{"formula": "α-cristobalite SiO2(101) surface with 4.9 single silanol groups per nm²", "case": "band of the O-H stretch of OH bonded to Hf and Si (one mode per cell) at the reacting site after the step O-H* + Hf(OiPr)4 → O-Hf(OiPr)3* + iPrOH, computational cell 1.6 nm² in area", "xc": "r2SCAN+rVV10", "remark": "such values missed their lab check in r2SCAN+rVV10; the product may have lower forms", "ω_harm [1/cm]": 3704, "0→1 transition wavenumber (Morse oscillator estimate) [1/cm]": 3513, "harmonic vibrational frequency upon H-to-D isotopic substitution [1/cm]": 2697}
{"formula": "2H-WSe2", "case": "substitutional P impurity at the Se site complexed with a substitutional Ta impurity at the W site (P_Se–Ta_W), 2H polytype, at the measured lattice, charge 0, Cs symmetry, local vibrational mode: the 2nd highest of 3", "xc": "DFT (PBEsol)", "harmonic vibrational wavenumber [1/cm]": 352}
{"formula": "otherwise hydrogen-covered silicon (110) face", "case": "band of the symmetric B-Cl stretch of Cl bonded to B (mixed with the motion of the slab's own bonds; Si-B stretch of B bonded to two Cl and Si; the lower in wavenumber of 2 such; one mode per cell) at the reacting site after the step BCl3(g) → BCl2* + Cl* (at two bonded surface atoms (bare Si and bare Si)), computational cell 1.3 nm² in area", "xc": "DFT (PBEsol)", "remark": "the product may have lower forms; less sure, as it couples to atoms that were held", "ω_harm [1/cm]": 426}
{"formula": "InP", "case": "substitutional Si impurity at the In site complexed with the P vacancy (Si_In–V_P), charge +1, Cs symmetry, local vibrational mode: the highest of 5", "xc": "HSE06 at r2SCAN's lattice", "vibrational wavenumber in the harmonic approximation using a cell with 64 sites and a single k point [1/cm]": 434}
{"formula": "2H-MoS2", "sg": "P63/mmc", "case": "Ti on Mo's site next to interstitial H, 2H polytype, at the measured lattice, charge -1, Cs symmetry, local vibrational mode: the highest of 3, mainly a stretch of S-H", "xc": "DFT (PBEsol)", "remark": "the structure may be metastable in r2SCAN", "harmonic vibrational wavenumber [1/cm]": 2359}
{"formula": "zinc blende SiGe", "case": "substitutional Ga impurity at the Si site complexed with an O interstitial defect (Ga_Si–O_i), an ordered alloy, charge -1, Cs symmetry, local vibrational mode: the highest of 3, mainly a stretch of Si-O", "xc": "DFT (r2SCAN)", "harmonic vibrational wavenumber [1/cm]": 1005, "vibrational wavenumber in the harmonic approximation using a cell with 64 sites and a single k point [1/cm]": 1011, "harmonic LVM frequency with the defect's ¹⁶O replaced by ¹⁸O [1/cm]": 962, "harmonic frequency with one ²⁸Si atom 1.61 Å from the defect's O replaced by ³⁰Si [1/cm]": 997}
{"formula": "zinc-blende GaAs", "sg": "F-43m", "case": "Cu on Ga's site next to interstitial H, charge -1, C3v symmetry, local vibrational mode: the highest of 2, mainly a stretch of As-H", "xc": "HSE06 at r2SCAN's lattice", "remark": "rough, as the stretch pulls hard on its neighbours", "vibrational wavenumber in the harmonic approximation using a cell with 64 sites and a single k point [1/cm]": 2123}
{"formula": "β-Si3N4(0001) with 6.0 NH2 and 6.0 NH per nm²", "case": "band of the C-C stretch of CH3 bonded to C (mixed with the antisymmetric Si-N stretch of NH bonded to two Si; the higher in wavenumber of 2 such; one mode per cell) at the reacting site after the step Ru(dmbd)(CO)3 → Ru(dmbd)(CO)2* + CO (dmbd = 2,3-dimethylbutadiene), 1.5 nm² cell", "xc": "DFT (PBEsol)", "remark": "such values missed their lab check in r2SCAN+rVV10; the product may have lower forms", "ω_harm [1/cm]": 907}
{"formula": "Ru(0001) covered by a quarter monolayer of hcp-hollow O in a (2×2) structure", "case": "band of the antisymmetric C-H stretch of CH3 bonded to N (the higher in wavenumber of 2 such; one mode per cell) at the reacting site after the step SiMe3(NMe2) → SiMe3* + NMe2*, computational cell 1.0 nm² in area", "xc": "rev-vdW-DF2", "remark": "such values missed their lab check in r2SCAN+rVV10; the product may have lower forms", "ω_harm [1/cm]": 3009}
{"formula": "HfSiO4", "sg": "I41/amd", "case": "substitutional F impurity at the O site complexed with the Hf vacancy (F_O–V_Hf), charge -1, C1 symmetry, local vibrational mode: the 2nd highest of 3 found about its light atoms, mainly a stretch of Si-O, in a phonon gap", "xc": "HSE06 at r2SCAN's lattice", "remark": "its lab check passed, but had no case like this", "harmonic vibrational wavenumber [1/cm]": 777}
{"formula": "(-111) facet of monoclinic HfO2 hydroxylated to 2.3 terminal and 2.3 bridging OH sites per nm²", "case": "band of the antisymmetric Hf-O stretch of O bonded to three Hf and Mo (mixed with the antisymmetric Mo-F stretch of F bonded to Hf and Mo; the lower in wavenumber of 2 such; one mode per cell) at the reacting site after the step O-H* + MoF6 → O-MoF5* + HF, computational cell 1.3 nm² in area", "xc": "r2SCAN+rVV10", "remark": "such values missed their lab check in r2SCAN+rVV10; other bonds also changed, which the equation doesn't show; the product may have lower forms; less sure, as it couples to atoms that were held", "ω_harm [1/cm]": 417, "harmonic vibrational frequency upon H-to-D isotopic substitution [1/cm]": 416}
{"formula": "AlN", "case": "substitutional C impurity at the N site complexed with the N vacancy (C_N–V_N), charge +1, Cs symmetry, local vibrational mode: the only one, mainly a stretch of Al-C", "xc": "HSE06 at r2SCAN's lattice", "remark": "may lie within the host's longitudinal optical band", "harmonic vibrational wavenumber [1/cm]": 922}